Calculated properties

Compound; Symmetry; Functional; Formation energy [eV per atom]
rhombohedral Ga2Zn17; #166; r2SCAN; 0.10